Computed values

Task: estimate the PBE+D3(BJ) result for Hf$_{3}$TiTe$_{8}$ [P2/m].
Answer: density of states within about 0.4 eV of the Fermi energy 0.334 states/eV per atom

Task: estimate the DFT (r2SCAN) result for K2Sr8Si3S5 [Fmm2] (at 0.5 GPa) (remark: doubtful: the average over energy may be far from the value at the Fermi level itself, and can even change the other way).
Answer: density of states within about 0.4 eV of the Fermi energy 0.468 states/eV per atom

Q: What does PBE+D3(BJ) give for HfZrTaNbS$_{8}$ [P2/m] (remark: doubtful)?
A: The density of states within about 0.4 eV of the Fermi energy is 0.369 states/eV per atom.

Task: estimate the DFT (r2SCAN) result for Ge5C7 [Cm] (-1.5% biaxial strain in the (010) plane).
Answer: density of states within about 0.4 eV of the Fermi energy 0.128 states/eV per atom, E$_{strain}$ 1.773 meV/atom and half-trace of the in-plane stress tensor (compression negative) -2.373 GPa

Task: estimate the LDA (VWN) result for Nb$_{3}$Ni$_{2}$Al$_{7}$ [Fmmm].
Answer: density of states within about 0.4 eV of the Fermi energy 0.911 states/eV per atom

Q: What does DFT (PBEsol) give for Ti3TaNb2C6 [P2/m] (+1.5% shear strain between [100] and [001])?
A: The density of states within about 0.4 eV of the Fermi energy is 0.297 states/eV per atom, the E$_{strain}$ is 1.670 meV/atom and the shearing stress is 3.425 GPa.

Q: What does DFT (LDA) give for WTi$_{3}$O$_{8}$ [C2/m] (+1% isotropic strain within the (001) plane)?
A: The density of states within about 0.4 eV of the Fermi energy is 0.526 states/eV per atom and the largest single-site spin moment (m$_{max}$) is 0.001 μ_B.

Task: estimate the PBE+D3(BJ) result for TiMoSe4 [Pmma].
Answer: density of states within about 0.4 eV of the Fermi energy 0.603 states/eV per atom

Q: What does DFT (LDA) give for Ti2C [Fd-3m] (+0.8% biaxial strain in the (110) plane)?
A: The density of states within about 0.4 eV of the Fermi energy is 0.532 states/eV per atom.

Q: What does DFT (PBE) give for NbSiCSn [Cm] (lattice fixed to that of GeSiCSn)?
A: The density of states within about 0.4 eV of the Fermi energy is 0.456 states/eV per atom.

Q: What does DFT (LDA) give for CuIn$_{4}$GaS$_{8}$ [F$\bar{4}$3m] ((111) in-plane biaxial strain of +2%, no out-of-plane cell relaxation)?
A: The density of states within about 0.4 eV of the Fermi energy is 0.083 states/eV per atom, the E$_{strain}$ is 9.679 meV/atom and the half-trace of the in-plane stress tensor (compression negative) is 3.587 GPa.

Q: What does DFT (r2SCAN) give for Pb3Si5C4Ge4 [Pm]?
A: The density of states within about 0.4 eV of the Fermi energy is 0.293 states/eV per atom.

Task: estimate the DFT (r2SCAN) result for La$_{2}$Mn$_{3}$Ir$_{3}$Ge$_{4}$ [P2/m] (-1.5% isotropic strain within the (001) plane).
Answer: density of states within about 0.4 eV of the Fermi energy 0.504 states/eV per atom, spin polarization P close to the Fermi level -21.67 % and largest single-site spin moment (m$_{max}$) 3.009 μ_B

Task: estimate the DFT (PBE) result for WMo$_{3}$N$_{4}$ [P$\bar{6}$m2].
Answer: density of states within about 0.4 eV of the Fermi energy 0.383 states/eV per atom

Q: What does DFT (PBE) give for TaNb$_{3}$Se$_{8}$ [P2/m] (+0.5% isotropic strain within the (100) plane)?
A: The density of states within about 0.4 eV of the Fermi energy is 0.639 states/eV per atom.

Task: estimate the PW91 result for TiTaSi$_{4}$ [C2/m] (+1% isotropic strain within the (001) plane).
Answer: density of states within about 0.4 eV of the Fermi energy 0.415 states/eV per atom